ordered GaTe₀.₇₅Se₀.₂₅ (space group P3m1), uniaxial [0001] strain of +3% by r2SCAN+D3(BJ) => mean electron mass 0.17 electron masses
YSc4In2N7 (space group R3m) by AM05 => mean electron mass 0.45 electron masses
ordered Hf₀.₅Ti₀.₅O₂ (space group Pmn2₁), uniaxial ε_[010] = +3%, ε_⊥ = 0 by PBEsol => mean electron mass 1.04 electron masses
TiSnS₄ (space group I4̄) by LDA => mean electron mass 0.60 electron masses
ordered YTa₀.₅Nb₀.₅O₄ (space group P2) by r2SCAN => mean electron mass 3.78 electron masses
ScCu2GaO4 (space group P-3m1) by mBJ => mean electron mass 0.58 electron masses
ordered Cd₀.₅Zn₀.₅S₀.₅Se₀.₅ (space group Pmm2), pressure: 1 GPa by PBE+D3(BJ) => mean electron mass 0.11 electron masses
ordered InSe₀.₅S₀.₅ (space group P3̄m1), (0001) in-plane biaxial strain of -0.5% by PBE+D3(BJ) => mean electron mass 0.11 electron masses
rock-salt SrS, pressure: 6 GPa by r2SCAN => mean electron mass 0.39 electron masses
ordered AlP₀.₅As₀.₅ (space group P3m1) by PBEsol => mean electron mass 0.36 electron masses
ordered ScIn₀.₅Al₀.₅O₃ (space group R3), (0001) in-plane biaxial strain of +1% by LDA => mean electron mass 0.45 electron masses
TaNbO₅ (space group P2/m), biaxially strained by +2.4% in the (001) plane, cell otherwise fixed by PBEsol => mean electron mass 1.27 electron masses
ordered In₀.₇₅Ga₀.₂₅P (space group P4̄3m) by PBE+D3(BJ)+SOC => mean electron mass 0.05 electron masses
ordered SnS₁.₇₅Se₀.₂₅ (space group Cm), uniaxial [001] strain of -2% by LDA => mean electron mass 0.31 electron masses
zinc-blende AlAs (space group F-43m), +0.75% uniaxial strain along [111] by PBEsol (remark: doubtful: the result may have an error that comes from the set-up or the analysis) => mean electron mass 0.31 electron masses [experiment: unstrained AlAs (F-43m): electron mass = 0.71 m_e (low temperature)]
InGaAl2O6 (space group R3) by PBE => mean electron mass 0.29 electron masses